First-principles data

aqueous [Ru(P2O7)(H2O)4]⁻, octahedral, doublet, ligand bound by 2 phosphoryl O; ligand, in any protonation state: pyrophosphate by ωB97M-V/SMD//B3LYP-D4 with no outer waters → intrinsic atomic orbital charge on Ru 1.36 e, intrinsic atomic orbital charge on the P2O7 ligand -2.97 e, mean intrinsic atomic orbital charge per water ligand 0.15 e, intrinsic atomic orbital charge on the most positive H 0.446 e, spin population on Ru 0.91
a free-standing (001) film of 6 cation layers cut from polar orthorhombic (Pca21) Hf0.5Zr0.5O2, polar axis c, Hf and Zr in alternate planes, with 1 × (NH2⁻ added on the positive face and H⁺ added on the negative face) per 26 Å² cell by one-shot HSE06 on r2SCAN+rVV10 orbitals and geometries (remark: not checked against measurements) → surface energy (mean of both faces, relative to the crystal and free NH3 at 0 K) 1.4 J/m2, energy relative to the bulk monoclinic (P21/c) phase and free NH3 at 0 K 444.3 meV per cation, energy of the crystal that it was cut from relative to the bulk monoclinic (P21/c) phase 66.7 meV per cation
beta-Si3N4 in P63/m, P on Si's site next to interstitial O, charge 0, spin 1/2, about Cs symmetry, nucleus: N with 3 Si at 1.74 to 1.75 Å, 2.8 Å from the atom with the most spin, mean of 2 alike by HSE06 → principal ¹⁴N hyperfine value (smallest in size) 2.18 MHz, principal ¹⁴N hyperfine value (middle in size) 2.18 MHz, principal ¹⁴N hyperfine value (largest in size) 13.2 MHz, core-polarization part of the isotropic ¹⁴N hyperfine coupling -3.48 MHz
polar o-HfO2 with 6.25% of the cations replaced by Ti, film orientation (111), biaxial strain +2%, one Hf30Ti2O64 SQS, switching path: uniform, via tetragonal by LDA (remark: not checked against measurements; the tetragonal structure is distorted) → switching barrier 65.1 meV per formula unit, energy of the reversed state relative to the start, with the dopants left in place 5.1 meV per formula unit, spontaneous polarization (half the charge switched along c) 51.6 μC/cm²
sapphire (alumina), Mg dopant on an Al site, q = -1, defect density 1×10²⁰ cm⁻³, RTA at 300 K, without phonon-carrier scattering by r2SCAN + T-matrix and Boltzmann transport (remark: this method missed its lab check on dopants that give free carriers; the defect's scattering is probably a little low) → phonon frequency (below which 50% of the heat is carried) 4.8 THz, phonon mean free path (below which 50% of the heat is carried) 54 nm
amorphous InGaZnO4 (cooled at 270 K/ps), O atom (bonded to 1 In, 1 Ga and 1 Zn; 3.38 Å from the defect) at an O vacancy (charge 0; the missing O was bonded to 2 In, 1 Ga and 1 Zn; nearest metals Ga at 1.5 Å, Zn at 2.2 Å, In at 2.3 Å, In at 2.8 Å and Ga at 3.3 Å) by r2SCAN (remark: not checked against measurements; a learned potential made the glass; with the core hole its sign may differ) → initial-state O 1s binding-energy shift (relative to its element's mean in the defect-free film) -0.14 eV, initial-state O 1s binding-energy shift (relative to the same atom without the defect) -0.10 eV
Al3Y in P6_3/mmc, yttrium-on-aluminum-site plus aluminum monovacancy pair by RPBE (remark: the same calculation in r2SCAN missed its lab check on diffusion in compounds) → effective formation energy (stoichiometric crystal at 300 °C) 3.07 eV
isolated Mn⁰–Fe⁰ atom pair, lowest electronic state found, interaction energy divided by the bare nuclear Coulomb repulsion by scalar-relativistic r2SCAN (remark: not checked against measurements) → screening function (1.8 Å apart) 7.17e-05, screening function (2 Å apart) -0.000122, screening function (2.2 Å apart) -0.000304
oxidative addition reaction Pt(CH3)2 + CH3CH2I → Pt(C2H5)(CH3)2I in the gas phase by r2SCAN-D4//ωB97X-D3(BJ) (remark: the same calculation in ωB97M-V missed its lab check on transition metals' reaction enthalpies) → reaction enthalpy at 298 K -151.8 kJ/mol
amorphous Ga-Zn oxide (Ga:Zn = 1:5), O atom (bonded to 1 Ga and 3 Zn; 3.14 Å from the defect) at interstitial H (charge -1; as H on metal; nearest metals Zn at 1.6 Å, Zn at 1.7 Å, Zn at 2.2 Å, Zn at 2.8 Å and Zn at 3.2 Å) by r2SCAN (remark: such values missed their lab check; a learned potential made the glass; usually not the lowest form at this charge; includes a lasting rearrangement of the glass) → quadrupole coupling C_Q of ¹⁷O 2.83 MHz, field-gradient asymmetry η 0.09
thermal ALD of Rh on Rh(111) from alternating pulses of (η5-C5H5)Rh(CO)2 and CH3CH2OH, doses: 10 Pa for 2 s then 100 Pa for 10 s, with 5 s purges by a mean-field microkinetic model on rev-vdW-DF2 (worse than guessing on published processes) (remark: this model missed its lab check; the model has no sink for the precursor's carbon, so any that stays limits growth; no growth of Rh, with solid C favoured; that may be false, as this functional puts deposition too far uphill; not yet steady) → net Rh growth per cycle (100 °C) 0.020 atoms/nm²
SiH2Cl2 adsorbed on Ni/Si-terminated NiSi(111) precovered with 1.9 acac per nm², 1.54 nm² cell, acac: acetylacetonate by rev-vdW-DF2 (remark: this method missed its lab check on clean surfaces; the clean surface's cell may differ in width; it binds differently on the clean surface) → change in adsorption energy from the clean surface (positive if weaker) -0.12 eV
gaseous NEt, name: ethylnitrene by ωB97X-D3(BJ) → zero-point energy 1.815 eV, lowest harmonic wavenumber 225 cm-1, highest harmonic wavenumber 3156 cm-1
4H-silicon carbide in P6_3mc, Na dopant on a Si site, 4H polytype, quasicubic silicon site, -3 charge state, defect density 1 × 10²⁰ cm⁻³, without phonon-electron scattering by r2SCAN + T-matrix and Boltzmann transport (remark: this method missed its lab check on dopants that give free carriers) → mean phonon-defect scattering rate from the mass change alone (2 THz) 0.0023 ns⁻¹, mean phonon-defect scattering rate from the mass change alone (3 THz) 0.012 ns⁻¹, mean phonon-defect scattering rate from the mass change alone (4 THz) 0.040 ns⁻¹, mean phonon-defect scattering rate from the mass change alone (6 THz) 0.23 ns⁻¹, mean phonon-defect scattering rate from the mass change alone (8 THz) 1.3 ns⁻¹, mean phonon-defect scattering rate from the mass change alone (12 THz) 7.7 ns⁻¹
oxygen vacancy with 2 incorporated hydrogen atoms near the interface of amorphous Al2O3 on amorphous InGaZn4O7, d_int = 2.2 Å (in a-InGaZn4O7, from interface #1) by HSE06 (remark: one site in one model) → net spin moment (charge state 0) 0.00 μB
dissociation of ZnCl(NH2) into Zn(NH2) and Cl in the gas phase by r2SCAN-D4//ωB97X-D3(BJ) (remark: not checked against measurements) → bond dissociation energy at 0 K 4.55 eV